At the transition-state theory on ωB97M-V//r²SCAN+rVV10 level, the reaction C2H3O2* + N2H4 → AcOH + NHNH2* at a full inhibitor layer of acetic acid (bound by AcOH + OH* → C2H3O2* + H2O; 0.7 per nm²) on methylated amorphous SiO2 with 2.8 Si-CH3/nm² and 1.4 OH/nm² (model of SiOCH) (10 Pa gas pressure, 1.45 nm² cell) (remark: r2SCAN+rVV10 missed its lab check on layers' densities and losses; a higher saddle may lie on the way; one patch of a glass that a learned potential made; the slab may have a lower form) shows a base-10 logarithm of the per-site net rate in s⁻¹ at 150 °C, assuming no competing reactions of -4.9, a base-10 logarithm of the per-site net rate in s⁻¹ at 250 °C, assuming no competing reactions of -4.0, a base-10 logarithm of the per-site net rate in s⁻¹ at 350 °C, assuming no competing reactions of -3.4 and a base-10 logarithm of the per-site net rate in s⁻¹ at 450 °C, assuming no competing reactions of -2.9.